DFT results

According to HSE06@PBE, cubic zinc cadmium indium sulfide (ZnCdIn4S8) in #216 has a theoretical E_gap of 2.07 eV.
At the PET-OMat-S (machine-learned potential) level, a (10-10) slab of rhombohedral NiFe intermetallic in #166 (3.6 Å thick film) shows a surface energy γ of 2.33 J/m².
At the PBEsol level, the (11-20) surface of InAlN2 in R3m (8.3 Å film) shows an IP of 5.19 eV.
According to r²SCAN, a C11b AlCr2(100) slab in #139 (4.4 Å thick film) (remark: doubtful) has an average nearest-neighbor distance ⟨dNN⟩ of 2.331 Å, a film thickness measured between the outermost atomic centers of 3.560 Å and a shortest nearest-neighbor distance of 2.205 Å.